Formula & Space group & Case & Theory & Remark & Result \\
\hline
cubic dysprosium sesquioxide & - & gold dopant on a dysprosium site, substitutional on Wyckoff letter d (multiplicity 24), surrounded by 6 oxygen atoms averaging 2.28 Å away & r2SCAN with HSE06 band edges & may be too deep; such peaks were too low in GaN & emission peak energy for radiative electron capture in charge state -1 1.45 eV \\
rhombohedral lanthanum aluminate & R-3c & interstitial Zn (Zn_i) & r2SCAN with HSE06 band edges & a lower state may be missing; such peaks were too low in GaN & peak photon energy emitted if hole capture by the +1 charge state is radiative 3.44 eV \\
tetragonal ordered AlSb0.5As0.5 & P-4m2 & Pd replacing Al (Pd_Al), an ordered alloy & r2SCAN+rVV10 with HSE06 band edges & such peaks were too low in GaN & peak photon energy emitted if hole capture by the -1 charge state is radiative 0.69 eV \\
rhombohedral barium titanate & R3m & interstitial P (P_i) & r2SCAN with HSE06 band edges + a polaron self-interaction correction & a lower state may be missing; such peaks were too low in GaN & peak photon energy emitted if hole capture by the +2 charge state is radiative 2.69 eV \\
MgAl2O4 spinel & Fd-3m & interstitial Pt & r2SCAN with HSE06 band edges & a lower state may be missing; such peaks were too low in GaN & emission peak energy for radiative electron capture in charge state +1 2.55 eV \\
cubic ordered AlSb0.75As0.25 & P-43m & Pb replacing Al (Pb_Al), an ordered alloy & r2SCAN+rVV10 with HSE06 band edges & such peaks were too low in GaN; this method missed its lab check on levels & peak photon energy emitted if hole capture by the 0 charge state is radiative 0.86 eV \\